* BiSbSeTe2 [P2/m]: DFT (LDA) Voigt–Reuss–Hill shear modulus 24.35 GPa, Young's modulus E in the Hill approximation 60.68 GPa, Poisson's ratio (Hill) 0.246
* Cd3HgTe4 [R3m], +0.75% uniaxial strain along [1-100]: r2SCAN-L calculated energy band gap 0.43 eV [experiment: Cd0.75Hg0.25Te (alloy, F-43m): optical gap = 1.15 eV (film, electrodeposited as x = 0.72, annealed at 300 C with Hg loss, optical absorption)]
* RhNi2Ag3 [P4/mmm]: DFT-PBEsol (remark: without LO-TO splitting) top zone-centre optical mode 239 cm⁻¹
* Al3Ga2Sb2As3 [Cm]: DFT-r2SCAN average high-frequency dielectric constant 10.45, static refractive index n(0) averaged over directions 3.233
* L10 IrMn [P4/mmm], +2.25% uniaxial strain along [001], other dimensions held: PBEsol+SOC mean density of states in a window of roughly ±0.4 eV centred on E_F 1.134 states/eV per atom, largest on-site spin moment 2.674 μB, magnitude of the largest atomic orbital magnetic moment 0.089 μB
* Ba2SrCaS4 [Cmmm]: RS-DDH calculated energy band gap 3.77 eV
* NaLiCdO2 [C2/m]: MACE-MPA-0 (machine-learned potential) (remark: without LO-TO splitting) top zone-centre optical mode 519 cm⁻¹
* Sn2GePb9 [P3m1]: DFT-HSE06 elastic stiffness c33 57.76 GPa, elastic stiffness c44 11.85 GPa, Poisson's ratio (Hill) 0.317, polycrystalline P-wave velocity 2.567 km s⁻¹, polycrystalline transverse sound velocity 1.330 km s⁻¹, Debye temperature (elastic) 130.9 K
* Al2GeTe [I-42d]: DFT-PBEsol elastic stiffness c13 40.25 GPa, elastic stiffness c33 82.48 GPa, elastic stiffness c44 36.50 GPa, Poisson's ratio (Hill) 0.273, polycrystalline P-wave velocity 4.815 km s⁻¹, polycrystalline transverse sound velocity 2.689 km s⁻¹
* NbRh4Al5 [P4/mmm]: BEEF-vdW ΔE_f -0.93 eV/atom
* InNbO4 [Pnc2]: DFT-PBEsol min. optical phonon freq. at Γ (imag. as negative) 122.7 cm⁻¹, mean κ_lat (T = 300 K) 7.428 W m⁻¹ K⁻¹, average lattice thermal conductivity of the isotopically pure crystal at 300 K 7.431 W m⁻¹ K⁻¹
* RhSn2 [I4/mcm]: DFT-r2SCAN unit-cell edge length a 6.435 Å, lattice parameter c 5.710 Å, mass density 9.562 g/cm3, mean nearest-neighbour distance 2.802 Å, minimum first-shell distance around Rh 2.802 Å, maximum distance from Rh to its first-shell neighbors 2.855 Å [experiment: a = 6.41, c = 5.65 Å (CuAl2 type (C16)); RhSn2 (CoGe2 type): density = 9.39 g/cm³ (low-temperature form)]